DFT results

Formula & Case & Method & Remark & Result \\
\hline
anatase-phase TiO2 in which zirconium replaces 5 of the titanium atoms in 8 formula units & one SQS realization, zero-stress geometry, s.g. P2 & PBEsol & not checked against measurements & lowest non-acoustic phonon frequency at the gamma point (24-atom cell, LO-TO splitting omitted) 45 1/cm; highest Γ-point optical phonon frequency (24-atom cell, without LO-TO splitting) 818 1/cm \\
perovskite SrTiO3 with 3 Ba for Sr in 4 formula units & lowest arrangement found, stress-free, space group Pm & PBEsol & not checked against measurements; a lower form of the perovskite cell exists & lowest non-acoustic phonon frequency at the gamma point (20-atom cell, LO-TO splitting omitted) 93 1/cm; highest Γ-point optical phonon frequency (20-atom cell, without LO-TO splitting) 782 1/cm \\
Sc-doped rutile TiO2 with 2 Sc replacing Ti and 1 O vacancy per 8 formula units & lowest-energy configuration found, (001) film under +2% biaxial strain, space group Imm2 & PBEsol & not checked against measurements & lowest non-acoustic phonon frequency at the gamma point (23-atom cell, LO-TO splitting omitted) 84 1/cm; highest Γ-point optical phonon frequency (23-atom cell, without LO-TO splitting) 805 1/cm \\
Ruddlesden-Popper Sr3Ti2O7 & stress-free, space group I4/mmm & PBEsol & not checked against measurements & lowest non-acoustic phonon frequency at the gamma point (24-atom cell, LO-TO splitting omitted) 51 1/cm; highest Γ-point optical phonon frequency (24-atom cell, without LO-TO splitting) 814 1/cm \\
anatase TiO2 with 1 Al for Ti and 1 F for O in 16 formula units & lowest arrangement found, stress-free, space group Pm & PBEsol & not checked against measurements & lowest non-acoustic phonon frequency at the gamma point (48-atom cell, LO-TO splitting omitted) 71 1/cm; highest Γ-point optical phonon frequency (48-atom cell, without LO-TO splitting) 841 1/cm \\
rutile TiO2 with 1 Ba for Ti and 1 O vacancy in 16 formula units & lowest arrangement found, stress-free, space group P1 & PBEsol & not checked against measurements; the rutile cell is partly reconstructed; the rutile cell can't hold a distortion that may lower it & lowest non-acoustic phonon frequency at the gamma point (47-atom cell, LO-TO splitting omitted) 64 1/cm; highest Γ-point optical phonon frequency (47-atom cell, without LO-TO splitting) 870 1/cm \\
Ruddlesden-Popper Sr2TiO4 supercell (4 f.u.) in which Ba replaces 1 of the Sr atoms & space group P4mm, zero stress & PBEsol & not checked against measurements & lowest non-acoustic phonon frequency at the gamma point (28-atom cell, LO-TO splitting omitted) 64 1/cm; highest Γ-point optical phonon frequency (28-atom cell, without LO-TO splitting) 803 1/cm \\
rutile-type TiO2 with 1 Mg and 1 W substituted on the Ti sublattice per 8-formula-unit cell & energetically preferred among sampled configurations, mechanically free, P1 structure & PBEsol & not checked against measurements & lowest non-acoustic phonon frequency at the gamma point (24-atom cell, LO-TO splitting omitted) 55 1/cm; highest Γ-point optical phonon frequency (24-atom cell, without LO-TO splitting) 874 1/cm \\